DFT results

We ran r2SCAN on K2AgNbS4 (space group Fddd) and found that its ε∞ is 4.24.